Simulation summary

crystal	space group	case	method	calculated energy separation between the highest filled and lowest empty states [eV]
rhombohedral Ge2TeSe	R3m, #160	Bi_Te (site 2 of 2), 1 in 8	PBEsol	0.000